## tetragonal Nb-Bi compound Nb7Bi in No. 129
r²SCAN results
magnetic moment per atom: 0.00 μB/atom